[BLYP+D3] SeOCl2 in P21/m: theoretical Eg^dir = 2.202 eV
[DFT-HSE06] Fe4TiSi3 in P4/mmm, (001)-plane biaxial strain: -2%: theoretical Eg^dir = 1.081 eV